Crystal  Space group  Case  Functional  Result
BaPdF4  I4/mcm  Ba 3d core electrons, reference: barium, in space group 229  r²SCAN  binding energy relative to the valence band maximum 779.07 eV; BE shift -1.43 eV; initial-state BE shift -4.10 eV; screening contribution to ΔEB 2.66 eV
InAl3Sb4  P-43m  In 3d5/2 core level  HSE  binding energy relative to the valence band maximum 441.30 eV
thortveitite-type yttrium disilicate  -  Si 2p3/2 core electrons  HSE  binding energy relative to the valence band maximum 98.36 eV
zinc oxide  -  Zn 2p3/2 core electrons  HSE  binding energy relative to the valence band maximum 1016.52 eV
CaV3O8  C2/m  Ca 2p3/2 core level  HSE  binding energy relative to the valence band maximum 343.61 eV
lanthanum stannate  Fd-3m  Sn 3d core electrons, reference: white tin, in space group 141  r²SCAN  binding energy relative to the valence band maximum 484.02 eV; BE shift -0.88 eV; initial-state BE shift -2.64 eV; screening contribution to ΔEB 1.76 eV
MgMoN2  P6_3/mmc  N 1s core electrons, reference: TiN, in space group 225  r²SCAN  binding energy relative to the valence band maximum 397.14 eV; BE shift -0.03 eV; initial-state BE shift -0.43 eV; screening contribution to ΔEB 0.40 eV
manganese selenate  Cmcm  O 1s core electrons, reference: IrO2, in space group 136  r²SCAN  binding energy relative to the valence band maximum 530.73 eV; BE shift 0.73 eV; initial-state BE shift -1.21 eV; screening contribution to ΔEB 1.94 eV